Calculated properties

Task: estimate the HSE06+D3(BJ) result for KrF$_{3}$ (space group P2$_{1}$/c, monoclinic).
Answer: theoretical smallest direct gap 4.539 eV

Task: estimate the rev-vdW-DF2 result for ordered WSe$_{1.25}$S$_{0.75}$ (space group Cm, monoclinic).
Answer: theoretical smallest direct gap 1.299 eV